r2SCAN+D3(BJ) run on SrRhZnIn (space group R3m), (11-20) face, film thickness 4.4 Å finished: near-Fermi-level density of states (DOS, window half-width ≈ 0.2 eV) = 0.625 states/eV per atom
DFT-LDA run on Zr₂NbAg (space group P4/mmm), (110) face, film thickness 7.2 Å finished: near-Fermi-level density of states (DOS, window half-width ≈ 0.2 eV) = 1.478 states/eV per atom
DFT-LDA run on HfAl, film with its surfaces parallel to the (110) planes, film thickness ~12 Å finished: near-Fermi-level density of states (DOS, window half-width ≈ 0.2 eV) = 0.937 states/eV per atom
DFT-LDA run on Pt₄Cu (space group I4/m), (100) face, film thickness 9.1 Å finished: near-Fermi-level density of states (DOS, window half-width ≈ 0.2 eV) = 1.547 states/eV per atom
DFT (r2SCAN) run on YPt₂Si (space group Pnma), (100) face, film thickness 7.3 Å finished: near-Fermi-level density of states (DOS, window half-width ≈ 0.2 eV) = 0.673 states/eV per atom
DFT (r2SCAN) run on Ru5Ni2 (space group R-3m), (0001) surface, 14.8 Å film finished: near-Fermi-level density of states (DOS, window half-width ≈ 0.2 eV) = 1.314 states/eV per atom
rMS-RPBEl run on vanadium monoxide, film with its surfaces parallel to the (11-20) planes, thickness ~9 Å, S replacing the outermost O atoms (remark: doubtful: the cells may be in different spin or electronic states, so their differences needn't come from the stated change) finished: near-Fermi-level density of states (DOS, window half-width ≈ 0.2 eV) = 0.646 states/eV per atom
hybrid DFT (HSE06) run on Mn₃P (space group Cmcm), (001) face, film thickness 8.6 Å (remark: not the ground state) finished: near-Fermi-level density of states (DOS, window half-width ≈ 0.2 eV) = 0.389 states/eV per atom, spin polarisation near the Fermi level = -2.13 %, largest local magnetic moment (spin contribution) = 4.226 Bohr magnetons
BLYP run on Rb2CoF4 (space group I4/mmm), (001) surface, 6.8 Å film finished: near-Fermi-level density of states (DOS, window half-width ≈ 0.2 eV) = 0.797 states/eV per atom, spin polarisation near the Fermi level = -100 %, largest local magnetic moment (spin contribution) = 2.636 Bohr magnetons
DFT (r2SCAN) run on NaCrF₆ (space group Fm-3m), (001) face, film thickness 12.2 Å (remark: doubtful: the run may have ended in a false, metastable or unconverged electronic or spin state) finished: near-Fermi-level density of states (DOS, window half-width ≈ 0.2 eV) = 0.354 states/eV per atom
r2SCAN-L run on ScPtGaAl (space group Cmc2₁), (110) face, film thickness 11.5 Å finished: near-Fermi-level density of states (DOS, window half-width ≈ 0.2 eV) = 0.532 states/eV per atom
DFT (r2SCAN) run on SrZn₂Sn₂ (space group P2₁/m) finished: near-Fermi-level density of states (DOS, window half-width ≈ 0.2 eV) = 0.196 states/eV per atom
DFT (r2SCAN) run on YSc₂Ni₃, film with its surfaces parallel to the (110) planes, thickness ~9 Å, Hf replacing the outermost Sc atoms finished: near-Fermi-level density of states (DOS, window half-width ≈ 0.2 eV) = 0.765 states/eV per atom
DFT (PBEsol) run on NbRhCoGa (space group F-43m), (110) surface, 6.4 Å film finished: near-Fermi-level density of states (DOS, window half-width ≈ 0.2 eV) = 0.782 states/eV per atom, largest local magnetic moment (spin contribution) = 0.000 Bohr magnetons
v2-sregTM run on MoAl, (100) film, about 8 Å thick, with Pt for the outermost Al finished: near-Fermi-level density of states (DOS, window half-width ≈ 0.2 eV) = 0.532 states/eV per atom
r2SCAN+SOC run on rock-salt InAs (space group Fm-3m), (110) surface, 8.0 Å film finished: near-Fermi-level density of states (DOS, window half-width ≈ 0.2 eV) = 0.341 states/eV per atom
BEEF-vdW run on Ti₅AlSb₂ (space group I4/mcm), (101) face, film thickness 4.6 Å finished: near-Fermi-level density of states (DOS, window half-width ≈ 0.2 eV) = 1.502 states/eV per atom
DFT (PBEsol) run on CaCuAs (space group P-6m2) finished: near-Fermi-level density of states (DOS, window half-width ≈ 0.2 eV) = 0.284 states/eV per atom, avg. Fermi velocity vF = 4.233 10⁵ m/s, polycrystalline shear modulus in the Voigt-Reuss-Hill approximation = 42.85 GPa, E_Hill = 107.2 GPa, C11 = 167.9 GPa, C12 = 64.41 GPa
v2-sregTM run on PtAu8Ag6 (space group R-3), (10-11) surface, 11.7 Å film finished: near-Fermi-level density of states (DOS, window half-width ≈ 0.2 eV) = 0.279 states/eV per atom
TASK run on Y2IrSi (space group Amm2), (010) surface, 10.3 Å film finished: near-Fermi-level density of states (DOS, window half-width ≈ 0.2 eV) = 0.597 states/eV per atom
HSE03 run on La₂Sb (space group P4/nmm), (101) face, film thickness 4.1 Å finished: near-Fermi-level density of states (DOS, window half-width ≈ 0.2 eV) = 0.888 states/eV per atom
DFT (r2SCAN) run on Al (space group Fm-3m), (001) surface, 8.0 Å film (remark: doubtful: the k-mesh, or the interpolation on it, may be too coarse) finished: near-Fermi-level density of states (DOS, window half-width ≈ 0.2 eV) = 0.371 states/eV per atom
WC run on AgCuAl (space group P21/m), (010) surface, 11.0 Å film finished: near-Fermi-level density of states (DOS, window half-width ≈ 0.2 eV) = 0.259 states/eV per atom
rev-vdW-DF2 run on silicon monotelluride (space group R-3m), 2D sheet, 3-layer finished: near-Fermi-level density of states (DOS, window half-width ≈ 0.2 eV) = 0.109 states/eV per atom